## Ga-doped Ge with a doping level of 10^20.05 cm⁻³ and a growth temperature of 900 °C
r²SCAN results
remark: in holes, at the solubility limit
log10 of the doping limit per cm³: 20.94